Q: What does HSE06+SOC give for holes in hafnium disulfide (HfS₂) [P6₃/mmc]?
A: The (PF/τ)_max (300 K) is 26 ×10¹⁰ W/(m K² s), the (PF/τ)_max (600 K) is 50 ×10¹⁰ W/(m K² s) and the (PF/τ)_max (900 K) is 70 ×10¹⁰ W/(m K² s).

Task: estimate the r²SCAN+U result for F8 Ni2 Pd1 [C2/m] (300 K).
Answer: frequency below which phonons contribute 50% of κL 53 cm-1 and frequency below which phonons contribute 90% of κL 148 cm-1

Task: estimate the r2SCAN result for dysprosium arsenate (DyAsO₄) [I4₁/amd].
Answer: electron–LO-phonon coupling constant αe 1.98, polaronic binding energy of a conduction electron 124 meV, electron polaron effective mass 0.67 m_e and ⟨ħω_LO⟩ 61 meV

Task: estimate the HSE06+SOC result for holes in Al2 S2 Se1 [I4₁md].
Answer: thermoelectric power (TEP) at 300 K with doping of 1e+18 per cubic centimetre 695 μV/K, thermoelectric power (TEP) at 300 K with doping of 1e+19 per cubic centimetre 497 μV/K, thermoelectric power (TEP) at 300 K with doping of 1e+20 per cubic centimetre 301 μV/K and thermoelectric power (TEP) at 300 K with doping of 1e+21 per cubic centimetre 118 μV/K